Computed values

At the harmonic transition-state theory on r2SCAN+rVV10//rev-vdW-DF2 level, the reaction Rh(cod)(Cp)* → Rh(cyclo[CH2CH2CHCHCH2CHCHCH])(Cp)* + H* on Rh(111) precovered with 7.6 CO per nm² (1.57 nm² cell, cod: 1,5-cyclooctadiene) (remark: the same calculation in rev-vdW-DF2 missed its lab check on clean surfaces' barriers; the barrier may be too high, as the path starts above the reactants' lowest state; any barrier to entering the layer is left out; the slab's lower magnetic state isn't used; may be too fast, as any rise to the separated fragments isn't counted) shows a log10 of the probability of reaction per impinging gas molecule at 300 °C, provided the layer does not block it of 0.0.